| crystal | system | theory | remark | result |
|---|---|---|---|---|
| amorphous oxide with a metal composition of In:Ga:Zn = 2:3:1 | O atom (bonded to 1 In and 2 Ga at 1.84 to 2.23 Å), pristine, quenched model 6 | HSE06 on r2SCAN geometries | such values missed their lab check; a learned potential made the glass | ¹⁷O NMR quadrupolar coupling parameter C_Q 5.62 MHz |
| a-InGaZnO4 (cooling rate 3 K/ps) | O atom (bonded to 2 In and 1 Ga; 3.28 Å from the defect) at interstitial H (charge -1; as a hydroxyl; nearest metals Ga at 2.3 Å, Zn at 2.4 Å, Zn at 2.5 Å, Zn at 2.6 Å and In at 2.6 Å) | LAK on r2SCAN geometries | such values missed their lab check; a learned potential made the glass; it may ionize in a larger cell; metals trap two of the electrons, and in HSE06 such forms are almost never as stable as charge +1 | ¹⁷O NMR quadrupolar coupling parameter C_Q 2.76 MHz |
| amorphous In-Zn oxide (In:Zn = 2:1) | O atom (bonded to 3 In and 1 Zn; 3.48 Å from the defect) at an O vacancy holding one H (charge +1; as H on metal; the missing O was bonded to 3 In; nearest metals In at 2.0 Å, In at 2.3 Å, In at 3.4 Å, In at 3.6 Å and In at 3.8 Å) | DFT (r2SCAN) | such values missed their lab check; a learned potential made the glass | ¹⁷O NMR quadrupolar coupling parameter C_Q 2.17 MHz; quadrupolar asymmetry parameter ηQ 0.89 |
| amorphous oxide with a metal composition of In:Ga:Zn = 2:1:3 | O atom (bonded to 1 Ga and 3 Zn; 3.50 Å from the defect) at interstitial H (charge -1; as a hydroxyl; nearest metals Zn at 2.2 Å, In at 2.4 Å, In at 2.6 Å, Zn at 2.7 Å and Zn at 2.8 Å) | LAK on r2SCAN geometries | such values missed their lab check; a learned potential made the glass; it may ionize in a larger cell; metals trap two of the electrons, and in HSE06 such forms are almost never as stable as charge +1 | ¹⁷O NMR quadrupolar coupling parameter C_Q 2.07 MHz |
| amorphous In-Ga-Zn oxide (In:Ga:Zn = 1:2:1) | O atom (bonded to 1 In, 1 Ga and 2 Zn at 1.86 to 2.15 Å), defect-free, quenched sample 5 | HSE06 on r2SCAN geometries | such values missed their lab check; a learned potential made the glass | ¹⁷O NMR quadrupolar coupling parameter C_Q -2.93 MHz |
| amorphous oxide with a metal composition of In:Ga:Zn = 5:1:6 | O atom (bonded to 1 In and 3 Zn; 2.89 Å from the defect) at interstitial H (charge -1; as a hydroxyl; nearest metals Zn at 2.4 Å, In at 2.4 Å, Zn at 2.4 Å, In at 2.5 Å and Zn at 2.9 Å) | HSE06 on r2SCAN geometries | such values missed their lab check; a learned potential made the glass; the structure isn't a minimum in HSE06; it may ionize in a larger cell; metals trap two of the electrons, and in HSE06 such forms are almost never as stable as charge +1 | ¹⁷O NMR quadrupolar coupling parameter C_Q 1.54 MHz |
| a-Ga-Zn-O (cation ratio Ga:Zn = 2:1) | O atom (bonded to 2 Ga and 2 Zn; 2.65 Å from the defect) at interstitial H (charge -1; as H on metal; nearest metals Ga at 1.6 Å, Zn at 1.9 Å, Ga at 3.0 Å, Ga at 3.3 Å and Ga at 3.6 Å) | LAK on r2SCAN geometries | such values missed their lab check; a learned potential made the glass; usually not the lowest form at this charge; includes a lasting rearrangement of the glass; the sign means little, as η is near 1 | ¹⁷O NMR quadrupolar coupling parameter C_Q 1.64 MHz |
| a-In-Ga-O (cation ratio In:Ga = 2:1) | O atom (bonded to 3 In; 3.11 Å from the defect) at an O vacancy holding two H (charge +2; as one H on metal and a hydroxyl; the missing O was bonded to 2 In and 1 Ga; nearest metals Ga at 1.9 Å, In at 2.2 Å, In at 2.2 Å, In at 3.4 Å and In at 3.7 Å) | LAK on r2SCAN geometries | such values missed their lab check; a learned potential made the glass | ¹⁷O NMR quadrupolar coupling parameter C_Q 3.09 MHz |
| a-In-Ga-O (cation ratio In:Ga = 1:5) | O atom (bonded to 1 In and 2 Ga; 3.90 Å from the defect) at an O vacancy with one H 4.1 Å away (charge +1; as H on metal; the missing O was bonded to 3 Ga; the metals nearest to the vacant site are Ga at 2.2 Å, Ga at 2.6 Å, Ga at 2.9 Å, Ga at 3.1 Å and Ga at 3.1 Å) | HSE06 on r2SCAN geometries | such values missed their lab check; a learned potential made the glass | ¹⁷O NMR quadrupolar coupling parameter C_Q 6.60 MHz |
| amorphous oxide with a metal composition of In:Ga:Zn = 1:4:1 | O atom (bonded to 3 Ga; 3.43 Å from the defect) at an O vacancy (charge 0; the missing O was bonded to 2 Ga and 1 Zn; nearest metals Ga at 1.5 Å, Ga at 1.6 Å, Zn at 2.7 Å, Ga at 3.0 Å and Ga at 3.5 Å) | DFT (r2SCAN) | such values missed their lab check; a learned potential made the glass | ¹⁷O NMR quadrupolar coupling parameter C_Q 6.09 MHz; quadrupolar asymmetry parameter ηQ 0.28 |
| a-In-Zn-O (cation ratio In:Zn = 1:2) | O atom (bonded to 1 In and 3 Zn at 1.95 to 2.27 Å), pristine, quenched model 3 | DFT (r2SCAN) | such values missed their lab check; a learned potential made the glass | ¹⁷O NMR quadrupolar coupling parameter C_Q -2.41 MHz; quadrupolar asymmetry parameter ηQ 0.23 |
| amorphous oxide with a metal composition of In:Ga:Zn = 1:1:4 | O atom (bonded to 1 In, 1 Ga and 1 Zn; to 1 In, 1 Ga and 2 Zn without the defect; 3.20 Å from the defect) at interstitial H (charge -1; as a hydroxyl; nearest metals Zn at 2.3 Å, Zn at 2.5 Å, Zn at 2.5 Å, Zn at 2.6 Å and Ga at 2.9 Å) | HSE06 on r2SCAN geometries | such values missed their lab check; a learned potential made the glass; it may ionize in a larger cell; metals trap two of the electrons, and in HSE06 such forms are almost never as stable as charge +1; includes a lasting rearrangement of the glass | ¹⁷O NMR quadrupolar coupling parameter C_Q 4.85 MHz |
| amorphous oxide with a metal composition of In:Ga:Zn = 5:1:3 | O atom (bonded to 2 In and 2 Zn; to 3 In and 1 Zn without the defect; 1.59 Å from the defect) at an O vacancy with one H 3.7 Å away (charge +1; as H on metal; the missing O was bonded to 3 In and 1 Zn; the metals nearest to the vacant site are Zn at 1.6 Å, In at 2.1 Å, In at 2.6 Å, Zn at 3.0 Å and In at 3.0 Å) | HSE06 on r2SCAN geometries | such values missed their lab check; a learned potential made the glass | ¹⁷O NMR quadrupolar coupling parameter C_Q 4.40 MHz |
| a-Ga-Zn-O (cation ratio Ga:Zn = 1:5) | O atom (of a hydroxyl; neighbours Zn at 2.02 Å (which has 4 O), Zn at 2.06 Å (4 O), Zn at 2.07 Å (2 O); H at 1.017 Å; 1.02 Å from the defect) at interstitial H (charge -1; as a hydroxyl; nearest metals Zn at 2.5 Å, Zn at 2.5 Å, Zn at 2.6 Å, Zn at 2.6 Å and Zn at 2.9 Å) | LAK on r2SCAN geometries | such values missed their lab check; a learned potential made the glass; it may ionize in a larger cell; metals trap two of the electrons, and in HSE06 such forms are almost never as stable as charge +1; includes a lasting rearrangement of the glass; the sign means little, as η is near 1 | ¹⁷O NMR quadrupolar coupling parameter C_Q -2.81 MHz; quadrupolar asymmetry parameter ηQ 0.97 |
| a-Ga-Zn-O (cation ratio Ga:Zn = 5:1) | O atom (bonded to 3 Ga at 1.89 to 1.97 Å), pristine, quenched model 5 | HSE06 on r2SCAN geometries | such values missed their lab check; a learned potential made the glass | ¹⁷O NMR quadrupolar coupling parameter C_Q 5.78 MHz |
| a-In-Ga-O (cation ratio In:Ga = 1:2) | O atom (bonded to 3 Ga; 2.99 Å from the defect) at an O vacancy holding one H (charge +1; as H on metal; the missing O was bonded to 3 Ga; nearest metals Ga at 1.9 Å, Ga at 2.3 Å, Ga at 2.7 Å, Ga at 2.9 Å and Ga at 2.9 Å) | DFT (r2SCAN) | such values missed their lab check; a learned potential made the glass | ¹⁷O NMR quadrupolar coupling parameter C_Q 6.55 MHz; quadrupolar asymmetry parameter ηQ 0.24 |
| amorphous Ga-Zn oxide (Ga:Zn = 1:1) | O atom (bonded to 1 Ga and 2 Zn at 1.79 to 1.95 Å), defect-free, quenched sample 7 | DFT (r2SCAN) | such values missed their lab check; a learned potential made the glass; the sign means little, as η is near 1 | ¹⁷O NMR quadrupolar coupling parameter C_Q -4.25 MHz; quadrupolar asymmetry parameter ηQ 0.90 |
| amorphous oxide with a metal composition of In:Ga:Zn = 4:1:1 | O atom (bonded to 3 In and 1 Zn; 3.44 Å from the defect) at an O vacancy holding two H (charge +2; as one H on metal and a hydroxyl; the missing O was bonded to 3 In; nearest metals In at 2.1 Å, In at 2.1 Å, In at 2.2 Å, In at 3.0 Å and In at 3.5 Å) | DFT (r2SCAN) | such values missed their lab check; a learned potential made the glass; the structure isn't a minimum in HSE06 | ¹⁷O NMR quadrupolar coupling parameter C_Q -3.08 MHz; quadrupolar asymmetry parameter ηQ 0.82 |
| a-In-Ga-O (cation ratio In:Ga = 1:1) | O atom (bonded to 1 In and 2 Ga; 3.89 Å from the defect) at interstitial H (charge -1; as H on metal; nearest metals In at 1.8 Å, In at 2.2 Å, In at 2.5 Å, Ga at 3.0 Å and Ga at 3.2 Å) | LAK on r2SCAN geometries | such values missed their lab check; a learned potential made the glass; usually not the lowest form at this charge | ¹⁷O NMR quadrupolar coupling parameter C_Q 5.53 MHz |
| a-In-Zn-O (cation ratio In:Zn = 1:1) | O atom (bonded to 4 Zn; 1.99 Å from the defect) at interstitial H (charge -1; as a hydroxyl; nearest metals Zn at 2.6 Å, Zn at 2.6 Å, In at 2.7 Å, In at 2.7 Å and Zn at 3.0 Å) | HSE06 on r2SCAN geometries | such values missed their lab check; a learned potential made the glass; it may ionize in a larger cell; metals trap two of the electrons, and in HSE06 such forms are almost never as stable as charge +1; includes a lasting rearrangement of the glass | ¹⁷O NMR quadrupolar coupling parameter C_Q -2.07 MHz |
| amorphous oxide with a metal composition of In:Ga:Zn = 2:1:2 | O atom (bonded to 1 In and 2 Ga; 2.69 Å from the defect) at interstitial H (charge +1; as a hydroxyl; nearest metals Zn at 2.4 Å, Zn at 2.4 Å, In at 2.5 Å, In at 2.6 Å and Ga at 2.7 Å) | HSE06 on r2SCAN geometries | such values missed their lab check; a learned potential made the glass | ¹⁷O NMR quadrupolar coupling parameter C_Q 4.97 MHz |
| amorphous oxide with a metal composition of In:Ga:Zn = 3:2:1 | O atom (bonded to 1 Ga and 2 Zn; 3.78 Å from the defect) at an O vacancy holding one H (charge -1; as H on metal; the missing O was bonded to 2 In and 1 Ga; nearest metals In at 1.9 Å, In at 2.1 Å, Ga at 2.4 Å, Ga at 3.3 Å and Ga at 3.4 Å) | LAK on r2SCAN geometries | such values missed their lab check; a learned potential made the glass; it may ionize in a larger cell; metals trap two of the electrons, and in HSE06 such forms are almost never as stable as charge +1 | ¹⁷O NMR quadrupolar coupling parameter C_Q 4.69 MHz |
| amorphous oxide with a metal composition of In:Ga:Zn = 10:1:1 | O atom (bonded to 4 In; 3.15 Å from the defect) at interstitial H (charge -1; as a hydroxyl; nearest metals In at 2.6 Å, In at 2.6 Å, In at 2.7 Å, In at 2.8 Å and In at 3.1 Å) | DFT (r2SCAN) | such values missed their lab check; a learned potential made the glass; it may ionize in a larger cell; metals trap two of the electrons, and in HSE06 such forms are almost never as stable as charge +1 | ¹⁷O NMR quadrupolar coupling parameter C_Q 3.15 MHz; quadrupolar asymmetry parameter ηQ 0.83 |
| a-Ga-Zn-O (cation ratio Ga:Zn = 1:2) | O atom (bonded to 2 Ga and 1 Zn; 3.22 Å from the defect) at an O vacancy holding one H (charge -1; as H on metal; the missing O was bonded to 1 Ga and 3 Zn; nearest metals Ga at 1.7 Å, Zn at 1.9 Å, Zn at 2.1 Å, Zn at 2.3 Å and Ga at 3.5 Å) | LAK on r2SCAN geometries | such values missed their lab check; a learned potential made the glass; metals trap two of the electrons, and in HSE06 such forms are almost never as stable as charge +1 | ¹⁷O NMR quadrupolar coupling parameter C_Q 3.86 MHz |
| amorphous In-Ga-Zn oxide (In:Ga:Zn = 1:3:6) | O atom (bonded to 2 Ga and 1 Zn at 1.82 to 1.97 Å), defect-free, quenched sample 6 | DFT (r2SCAN) | such values missed their lab check; a learned potential made the glass | ¹⁷O NMR quadrupolar coupling parameter C_Q 4.26 MHz; quadrupolar asymmetry parameter ηQ 0.72 |
| a-In-Zn-O (cation ratio In:Zn = 1:3) | O atom (bonded to 1 In and 3 Zn; 3.04 Å from the defect) at interstitial H (charge -1; as H on metal; nearest metals Zn at 1.6 Å, Zn at 1.7 Å, Zn at 2.7 Å, In at 2.9 Å and Zn at 3.2 Å) | LAK on r2SCAN geometries | such values missed their lab check; a learned potential made the glass; usually not the lowest form at this charge; includes a lasting rearrangement of the glass | ¹⁷O NMR quadrupolar coupling parameter C_Q -2.60 MHz |
| a-In-Zn-O (cation ratio In:Zn = 5:1) | O atom (bonded to 3 In; 3.91 Å from the defect) at an O vacancy holding one H (charge +1; as H on metal; the missing O was bonded to 3 In; nearest metals In at 2.1 Å, In at 2.3 Å, In at 2.4 Å, Zn at 3.1 Å and In at 3.8 Å) | DFT (r2SCAN) | such values missed their lab check; a learned potential made the glass | ¹⁷O NMR quadrupolar coupling parameter C_Q 3.46 MHz; quadrupolar asymmetry parameter ηQ 0.56 |
| amorphous In-Ga-Zn oxide (In:Ga:Zn = 1:3:2) | O atom (bonded to 1 Ga and 2 Zn; 3.04 Å from the defect) at an O vacancy with one H 3.9 Å away (charge -1; as H on metal; the missing O was bonded to 2 Ga and 1 Zn; the metals nearest to the vacant site are Zn at 1.2 Å, Ga at 1.8 Å, Ga at 2.2 Å, Zn at 3.1 Å and Zn at 3.6 Å) | DFT (r2SCAN) | such values missed their lab check; a learned potential made the glass; metals trap two of the electrons, and in HSE06 such forms are almost never as stable as charge +1; includes a lasting rearrangement of the glass | ¹⁷O NMR quadrupolar coupling parameter C_Q 4.19 MHz; quadrupolar asymmetry parameter ηQ 0.65 |
| a-In-Zn-O (cation ratio In:Zn = 1:5) | O atom (neighbours Zn at 1.94 Å (which has 4 O), Zn at 1.95 Å (4 O), Zn at 2.02 Å (4 O), In at 2.23 Å (6 O); 3.99 Å from the defect) at an O vacancy (charge 0; the missing O was bonded to 2 In and 2 Zn; nearest metals In at 1.2 Å, Zn at 2.0 Å, In at 2.5 Å, Zn at 2.7 Å and Zn at 3.6 Å) | LAK on r2SCAN geometries | such values missed their lab check; a learned potential made the glass | ¹⁷O NMR quadrupolar coupling parameter C_Q 2.09 MHz; quadrupolar asymmetry parameter ηQ 0.50 |